Simulation summary

compound	functional	remark	result
Pd(001) bonded to Sn-ended CaSnO3(010)	r2SCAN+rVV10 with HSE06 band edges	-	electron barrier 1.92 eV
HfRu/c-BN(001) Schottky contact	r2SCAN with HSE06 band edges	this method failed its lab check	electron barrier 3.37 eV; hole barrier 2.42 eV